Calculated properties

adsorbed SiClI2 on Si-terminated NiSi2(111) by RPBE//rev-vdW-DF2 (remark: the same calculation in rev-vdW-DF2 missed its lab check) → formation energy ΔEf with respect to gaseous HCl, SiH4, HI and H2 -2.16 eV
H_i in low-density a-InGaZnO4 (ρ = 5.24 g/cm³), averaged over 5 sites with the hydroxyl O coordinated by 1 Ga and 1 Zn, EF at the CBM, referenced to ½H2 by HSE06 (remark: a learned potential made the glass; not checked against measurements) → defect formation energy, q = +1 -0.54 eV
MoF on Mo(111) by optB88-vdW//rev-vdW-DF2 (remark: the same calculation in rev-vdW-DF2 missed its lab check) → formation energy relative to Mo(s), HF(g) and H2(g) -1.65 eV
Si(CH3)3 on Ni(111) by r²SCAN+rVV10//rev-vdW-DF2 (remark: the same calculation in rev-vdW-DF2 missed its lab check) → formation energy referenced to gas-phase CH4, SiH4 and H2 -0.26 eV
Ir(cyclo[CH2CHCHCHCHCH]) adsorbed on Ir(111) by optB88-vdW//rev-vdW-DF2 (remark: the same calculation in rev-vdW-DF2 missed its lab check) → formation energy relative to Ir(s), CH4(g) and H2(g) 5.72 eV
atomic N adsorbed on Mo/Si-terminated tetragonal MoSi2(110) by RPBE//rev-vdW-DF2 (remark: the same calculation in rev-vdW-DF2 missed its lab check) → ΔEf [NH3(g)/H2(g) reference] -0.08 eV
CH2CCHC on Co(0001) by optB88-vdW//rev-vdW-DF2 (remark: the same calculation in rev-vdW-DF2 missed its lab check) → ΔEf [CH4(g)/H2(g) reference] 4.61 eV
O vacancy near the interface of SiO2 on Si3N4, a-SiO2 side, 1.5 Å from interface 1, site with 2 Si nearest neighbors, Fermi level at the valence band maximum of a-Si3N4, O2 molecule reference by HISS (remark: one site in one model; includes a wider rearrangement of the stack; not checked against measurements) → formation energy (q = 0) 5.35 eV
surface-bound Mo(NH2)(CO)5 on (001)-oriented, Mo/N-terminated beta-phase Mo2N by RPBE//rev-vdW-DF2 (remark: the same calculation in rev-vdW-DF2 missed its lab check) → E_form (ref. Mo(s), CH4(g), H2O(g), NH3(g), H2(g)) 8.81 eV
CCHC adsorbed on CN-precovered Rh(111) with 2.0 CN per nm², surface cell area 1.01 nm² by optB88-vdW//rev-vdW-DF2 (remark: the same calculation in rev-vdW-DF2 missed its lab check on clean surfaces) → ΔEf [CH4(g)/H2(g) reference] 4.07 eV, coverage-induced change in adsorption energy from the clean surface (positive if weaker) 0.06 eV
fluorine substituting for oxygen in amorphous indium zinc oxide with In:Zn = 2:1, n-type limit (EF at the CBM), ½F2 and ½O2 reservoirs, O site with pre-defect bonds to In of 2.05, 2.10, 2.20 and 2.34 Å by HISS (remark: a learned potential made the glass; not checked against measurements; one site in one model) → defect formation energy, q = +1 -1.87 eV
atomic C adsorbed on Ru(0001) precovered with 11.8 O per nm², 1.02 nm² cell by RPBE//rev-vdW-DF2 (remark: the same calculation in rev-vdW-DF2 missed its lab check on clean surfaces) → ΔEf [CH4(g)/H2(g) reference] 3.00 eV, coverage-induced change in adsorption energy from the clean surface (positive if weaker) 1.54 eV
an interstitial N2 molecule in amorphous In-Ga-Zn oxide (In:Ga:Zn = 2:2:1), at a site beside a void where it rests at charge 0 as an N2 molecule, with N bonded to In at 2.61 Å, and N bonded to no metal, Fermi level at the conduction band minimum, against N2 gas by DD-PBE0 (remark: a learned potential made the glass; not checked against measurements; without dispersion; one site in one model) → defect formation energy, q = 0 1.80 eV
SiICH3 on Si-terminated C54-TiSi2(111) by RPBE//rev-vdW-DF2 (remark: the same calculation in rev-vdW-DF2 missed its lab check) → formation energy ΔEf with respect to gaseous CH4, SiH4, HI and H2 -0.35 eV
atomic H adsorbed on Sc/Si-terminated ScSi(010) (axes c < a < b) by rev-vdW-DF2 (remark: this method missed its lab check) → formation energy referenced to gas-phase H2 -0.38 eV
CH2NCH2 adsorbed on Ni/Si-terminated NiSi(111) by r²SCAN+rVV10//rev-vdW-DF2 (remark: the same calculation in rev-vdW-DF2 missed its lab check) → formation energy referenced to gas-phase CH4, NH3 and H2 1.30 eV
tmm adsorbed on Al-terminated θ-CuAl2(001), tmm: trimethylenemethane by r²SCAN+rVV10//rev-vdW-DF2 (remark: the same calculation in rev-vdW-DF2 missed its lab check) → ΔEf [CH4(g)/H2(g) reference] 2.70 eV
chlorine substituting for oxygen in amorphous indium zinc oxide with In:Zn = 1:3, site: O, original neighbors: Zn 1.98 Å, Zn 2.03 Å, Zn 2.04 Å, In 2.06 Å, Fermi level: CBM, reference states: ½Cl2 and ½O2 by r2SCAN (remark: a learned potential made the glass; not checked against measurements; one site in one model) → defect formation energy, q = +1 1.37 eV
titanium vacancy defect in the amorphous phase of Ti42Si8N50, average over sites by PBEsol on r²SCAN geometries (remark: not checked against measurements; a learned potential made the glass; sites were chosen for an easy hop of the host's atom) → formation energy referenced to bulk Ti 3.85 eV
SiH2CH3 on W(110) by r²SCAN+rVV10//rev-vdW-DF2 (remark: the same calculation in rev-vdW-DF2 missed its lab check) → formation energy referenced to gas-phase CH4, SiH4 and H2 -2.58 eV
interstitial O in amorphous In-Ga-Zn oxide (In:Ga:Zn = 1:1:4), at a site where it rests at charge 0 as a peroxide ion, with O bonded to Zn at 1.94 Å, Zn at 2.02 Å, Zn at 2.26 Å, and O bonded to In at 2.11 Å, In at 2.19 Å, Fermi level at the conduction band minimum, against ½O2 by HSE06 (remark: a learned potential made the glass; not checked against measurements, and a related check on crystals missed; a single hole may be bound too weakly; one site in one model) → defect formation energy, q = -1 0.74 eV
adsorbed NbH3 on Si-terminated NbSi2(10-12) by optB88-vdW//rev-vdW-DF2 (remark: the same calculation in rev-vdW-DF2 missed its lab check; the surface itself rearranges) → E_f relative to Nb(s) and H2(g) -0.62 eV
AlH2 adsorbed on Al-terminated Al3Ti(110) by RPBE//rev-vdW-DF2 (remark: the same calculation in rev-vdW-DF2 missed its lab check) → E_f relative to Al(s) and H2(g) -0.16 eV
single N-for-O substitution in an amorphous oxide with cation composition In:Ga:Zn = 2:1:2, O site with bonds to Ga (1.82, 1.85 Å) and Zn (1.98 Å) before defect formation, εF at the CBM, μ = ½E(N2) and ½E(O2) by HSE06 (remark: a learned potential made the glass; not checked against measurements, and a related check on crystals missed; a single hole may be bound too weakly; one site in one model) → defect formation energy, q = 0 4.61 eV
NH adsorbed on Si-terminated TaSi2(10-12) by rev-vdW-DF2 (remark: this method missed its lab check; the surface itself rearranges) → ΔEf [NH3(g)/H2(g) reference] -1.12 eV
BH2 on Cu(111) by RPBE//rev-vdW-DF2 (remark: the same calculation in rev-vdW-DF2 missed its lab check) → ΔEf [BH3(g)/H2(g) reference] -0.36 eV
single N-for-O substitution in an amorphous oxide with cation composition In:Ga:Zn = 5:1:3, at an O site originally bonded to In at 2.07 Å, Zn at 2.15 Å, In at 2.23 Å, In at 2.34 Å, Fermi level at the conduction band minimum, against ½N2 and ½O2 by DD-PBE0 (remark: a learned potential made the glass; not checked against measurements, and a related check on crystals missed; a single hole may be bound too weakly; one site in one model; may include the glass's own relaxation) → defect formation energy, q = 0 4.47 eV
fluorine substituting for oxygen in amorphous gallium zinc oxide with Ga:Zn = 1:5, oxygen position formerly bound to gallium (1.82 Å) and zinc (1.94, 2.07, 2.11 Å), electron chemical potential at the CBM, atomic references ½F2 and ½O2 by HSE06 (remark: a learned potential made the glass; not checked against measurements; one site in one model; the ion has left its site, so it's more like an interstitial near a neutral vacancy) → defect formation energy, q = -1 0.53 eV
O vacancy filled by one H in amorphous Ga2O3, mean over sites, Fermi level at the conduction band minimum, against ½O2 and ½H2 by r2SCAN (remark: a learned potential made the glass; not checked against measurements) → defect formation energy, q = +1 4.13 eV, defect formation energy, q = -1 4.71 eV